{"formula": "AlB2-type manganese diboride", "xc": "HSE06", "net moment [μB per atom]": 0.00, "experiment": "saturation moment per atom = 0.0833 μB (AlB2 type, bulk magnetic measurements)"}
{"formula": "AgZrIn", "sg": "P63/mmc", "xc": "PBEsol", "bulk modulus [GPa]": 111}
{"formula": "Ga4InSb2P3", "sg": "Cm", "xc": "LDA", "remark": "doubtful: it includes the strain energy of another functional's geometry", "energy of formation [eV per atom]": -0.21}
{"formula": "WPtRh", "sg": "I4mm", "xc": "vdW-DF3-opt1", "volume [Å³ per atom]": 14.8}
{"formula": "SnRuHf", "sg": "F-43m", "xc": "PET-OMat-S (machine-learned potential)", "shear modulus (Hill average) [GPa]": 12.81, "Young's modulus (Hill average) [GPa]": 37.17, "elastic constant C11 [GPa]": 167.1, "elastic constant C12 [GPa]": 105.3, "elastic constant C44 [GPa]": 6.43, "Poisson's ratio (Hill average)": 0.451}
{"formula": "In4SiGe3O14", "sg": "P1", "xc": "optB88-vdW", "remark": "doubtful: it includes the strain energy of another functional's geometry", "energy of formation [eV per atom]": -1.97}
{"formula": "Al5As4Sb", "sg": "R3m", "xc": "LDA", "volume [Å³ per atom]": 23.5}
{"formula": "Cd4MgO5", "sg": "I-4", "xc": "PBEsol0+SOC", "elastic constant C33 [GPa]": 135.1, "elastic constant C44 [GPa]": 41.90, "Poisson's ratio (Hill average)": 0.403, "longitudinal speed of sound in a polycrystal [km/s]": 4.941, "transverse speed of sound in a polycrystal [km/s]": 1.989, "elastic Debye temperature [K]": 273.1}
{"formula": "LaBa3", "sg": "P-6m2", "case": "using the Ba3Sr cell parameters", "xc": "r2SCAN", "remark": "doubtful", "resistivity at 300 K [μΩ cm]": 238.0}
{"formula": "Bi3Ga4Sb", "sg": "P-43m", "xc": "PBEsol", "longitudinal speed of sound in a polycrystal [km/s]": 3.287, "transverse speed of sound in a polycrystal [km/s]": 1.819, "elastic Debye temperature [K]": 192.3}
{"formula": "MgCdZn3S5", "sg": "R3m", "xc": "DD-RSH-CAM", "calculated band gap [eV]": 3.52}
{"formula": "SnCuY3S7", "sg": "P63", "case": "(0001) plane strained biaxially by +2%", "xc": "PET-MAD-S 1.6+D3(BJ) (machine-learned potential)", "energy relative to the unstrained cell [meV/atom]": 4.940, "mean in-plane stress, positive in tension [GPa]": 1.807}